AlVC2 in R3m was studied in PBEsol, where its frequency of the lowest Γ-point optical mode (negative values denote imaginary frequencies) equals 204.3 cm⁻¹.
Ga4PAsSb2 in Cm was studied in PBEsol, where its enthalpy of formation equals -0.20 eV/atom.
Within PBEsol, Cu3Zn2Pd in P-3m1 is found to have a mass density of 9.387 g/cm3, a mean distance to the closest neighbouring atom of 2.471 Å, a unit-cell edge length a of 4.129 Å, a unit-cell edge length c of 5.125 Å, an average bond length from Zn to its 8 closest atoms of 2.527 Å and an average bond length from Pd to its 8 closest atoms of 2.600 Å.
Co2GaAl2 in P3m1 was studied in PBEsol, where its volume equals 13.2 Å3/atom.
Within r²SCAN0, Sr2SeS in P4/mmm (remark: doubtful: it includes the strain energy of another functional's geometry) is found to have an energy of mixing ΔE_mix (reference states: SrS and SrSe, both in space group Fm-3m) of 14.05 meV per atom.
Experiment gives YScO3 (Pnma) a density of 4.931 g/cm³ (perovskite, from unit-cell volume). perovskite yttrium scandate was studied in PBEsol, where its mass density equals 4.994 g/cm3, its mean distance to the closest neighbouring atom equals 2.109 Å, its unit-cell edge length a equals 5.690 Å, its cell parameter along the b axis equals 7.878 Å, its unit-cell edge length c equals 5.395 Å and its average bond length from Y to its 8 closest atoms equals 2.470 Å.
Within PBE+D3(BJ), a 2D sheet of In6Se5S in Cm (1L) is found to have an enthalpy of formation of -0.43 eV/atom.
Measurements on GaN (P63mc) find an ionisation energy of 7.5 eV (p-type; sum of electron affinity and band gap). A (110) slab of zinc-blende gallium nitride in F-43m (thickness t = 6.4 Å) was studied in r2SCAN, where its ionization potential (IP) equals 6.07 eV.
Ge2BiSbTe5 in Cm was studied in PET-OMat-S (machine-learned potential), where its maximum zone-centre phonon frequency ω_max of the modelled cell equals 166.1 cm⁻¹.
C_{i}^× in CuAl2-type Zr2Ni (cell size N_atoms = 24) was studied in r2SCAN, where its average DOS within approximately ±0.4 eV of the Fermi level equals 1.023 states/eV per atom.
Within PBEsol, a (010) slab of RbK5Cl6 in C2/m (thickness t = 20.0 Å) is found to have a surface energy γ of 0.28 J/m2.
Within PBE, Nb_{Ta}^× in Li2TaNbO6 in R3 (40-atom supercell, referenced to the pure elements) (remark: doubtful) is found to have a formation energy E_f of 0.54 eV.
Within PBE, a (11-20) slab of yttrium oxyselenide (Y2O2Se) in P-3m1 (thickness t = 3.8 Å) is found to have a calculated electronic band gap of 2.33 eV.
Within HSEsol, the (11-20) surface of Al2PSb in P3m1 (4.1 Å film) is found to have a calculated electronic band gap of 2.35 eV.
A neutral Au-on-La antisite (site 2 of 2) in LiLa4AuO8 in Cmmm (28-atom cell, from the pure elements) was studied in MACE-MPA-0 (machine-learned potential), where its formation energy E_f equals 8.61 eV.
In5AlAs2P4 in Pmm2 was studied in r2SCAN, where its electron effective mass m* equals 0.08 m0.
Within LDA, the (001) surface of CuZr2 in I4/mmm (22.1 Å film) is found to have an average DOS within approximately ±0.2 eV of the Fermi level of 1.123 states/eV per atom.
Within PBE, a (11-20) slab of BaYbPBr in R3m (thickness t = 4.4 Å) is found to have a mean distance to the closest neighbouring atom of 2.826 Å, a z_max − z_min of the slab's atomic positions of 2.351 Å and a shortest interatomic distance d_min of 2.711 Å.
BeTa3Ga in Cmmm was studied in PET-OMat-S (machine-learned potential), where its volume equals 15.5 Å3/atom.
Within PBEsol, a (10-10) slab of Cd3Se2Te in P63mc (thickness t = 7.6 Å) is found to have a surface energy γ of 0.25 J/m2.
A sheet of 3R-MoS2 in R3m (1 layer) was studied in GLLB-SC, where its calculated min. direct gap equals 2.426 eV.
Pb_{Ba} in BaSrIn2O5 in Cc (substitution level 1/4) was studied in PBE, where its unit-cell edge length a equals 17.29 Å, its cell parameter along the b axis equals 6.180 Å, its unit-cell edge length c equals 5.978 Å, its mean dopant–neighbour distance over the 8 closest atoms equals 2.803 Å and its atomic volume change ΔΩ/Ω0 equals -0.436 %.
The (11-20) surface of InGaAl2N4 in P3m1 (4.9 Å film) was studied in PBE, where its ionization potential (IP) equals 5.24 eV.
Within PBE, Pd_{Si}^× in GdRuPdSi2 in I-4m2 (25-atom supercell, referenced to the pure elements) is found to have a formation energy E_f of 1.27 eV.